DFT results

MoW2Ge3Si3 in Amm2 by r2SCAN meta-GGA → mean distance from Mo to its 10 nearest neighbours 2.661 Å